Simulation summary

1. α-quartz SiO2 (P3221), Ir on Si's site, charge -2, spin 1/2, about C1 symmetry, nucleus: Si with 4 O at 1.58 to 1.64 Å, 3.04 Å from the atom with the most spin: HSE06 (remark: the isotropic part lacks core polarization) ²⁹Si A-tensor principal component of least magnitude 2.03 MHz, middle principal silicon-29 HFC value by magnitude 4.03 MHz, ²⁹Si HF tensor principal value A<sub>ii</sub> (largest in magnitude) 5.19 MHz
2. 4H-SiC (P63mc), C on Si's site next to interstitial C, 4H polytype, charge -1, spin 1/2, on the quasi-cubic site of Si, about Cs symmetry, nucleus: Si with 4 C at 1.88 Å, 2.72 Å from the atom with the most spin, mean of 2 alike: HSE06 (remark: the isotropic part lacks core polarization) ²⁹Si A-tensor principal component of least magnitude -60.9 MHz, middle principal silicon-29 HFC value by magnitude -61.3 MHz, ²⁹Si HF tensor principal value A<sub>ii</sub> (largest in magnitude) -71.9 MHz